Simulation summary

Crystal  Symmetry  Case  Method  Remark  Seebeck coefficient at 300 K and a carrier concentration of 1e+18 cm⁻³ [μV K⁻¹]  Seebeck coefficient at 300 K and a carrier concentration of 1e+19 cm⁻³ [μV K⁻¹]  Seebeck coefficient at 300 K and a carrier concentration of 1e+20 cm⁻³ [μV K⁻¹]  Seebeck coefficient at 300 K and a carrier concentration of 1e+21 cm⁻³ [μV K⁻¹]
SrAu2F12  P-4m2  holes  HSE06 + SOC  The holes are so heavy that they may hop rather than move in bands, which the calculation assumes  694  497  303  138